compound & space group & case & functional & result \\
\hline
FeAuBi3 & #11 & - & hybrid DFT (HSE06) & net magnetization 0.5 μ_B/atom \\
Li6SbAs & #129 & 2/2 superlattice & rMS-RPBEl & volume 16 Å^3/atom \\